DFT results

Within MACE-MPA-0 (machine-learned potential), InAlS3 (R3c, rhombohedral) is found to have an elastic modulus C44 of 25.19 GPa, a largest normal-mode wavenumber at the simulation cell's Brillouin-zone center of 329.4 cm⁻¹, a Hill-averaged Poisson ratio of 0.327, a longitudinal acoustic velocity (polycrystalline average) of 5.553 km s⁻¹, a polycrystalline shear wave velocity of 2.818 km s⁻¹ and a Debye temperature Θ_D from the average sound velocity of 347.3 K.

Within GGA-PBE, SnSi3C4 (P3m1, trigonal) is found to have a lattice constant a of 3.222 Å, a cell length c of 10.61 Å, a theoretical density of 4.369 g cm⁻³, an average nearest-neighbor distance of 1.919 Å and a shortest nearest-neighbor distance of 1.856 Å.

Within PET-MAD-S 1.6 (machine-learned potential), Cd2PI (P3m1, trigonal) is found to have a bulk modulus K of 25 GPa.

TiCrC2(11-20) (R-3m, rhombohedral) (5.9 Å thin film) was studied in GGA-PBEsol (remark: doubtful), where its work function equals 4.34 eV.

Within PET-OMAD-S+D3(BJ) (machine-learned potential), BiSbSTe2 (R3m, rhombohedral) is found to have a formation enthalpy of -0.28 eV atom⁻¹.

Within PBEsol0, a N(O) center (site 2 of 3) in ZrTi3O8 (C222, orthorhombic) (1 out of 24) (remark: doubtful) is found to have a calculated largest energy gap near the Fermi level of 3.094 eV.

Within GGA-PBEsol, AuCuBi(100) (P4/nmm, tetragonal) (8.4 Å thin film) is found to have an average nearest-neighbor distance of 2.677 Å, an extent of the slab's atomic coordinates along the surface normal of 6.414 Å and a shortest nearest-neighbor distance of 2.597 Å.

An Al(Ge) center (site 1 of 3) in SnGe3Si2N8 (Pm, monoclinic) (doped with 11.1% aluminum) was studied in PBE+D3(BJ), where its calculated largest energy gap near the Fermi level equals 2.279 eV and its calculated HOMO-LUMO gap equals 0.000 eV.